A C atom (in C3H5O2; bonded to 2 H and 2 C) of reacted EtCOOH (split into C3H5O2 (on Al) and H (on O)) on bare α-Al2O3(0001) (coverage 0.73 per nm²) was studied in HSE06 ΔSCF on r2SCAN+rVV10 geometries (remark: other products may be lower), where its C 1s XPS binding energy referred to the vacuum level of the surface before adsorption and calibrated to a single measured peak equals 290.63 eV.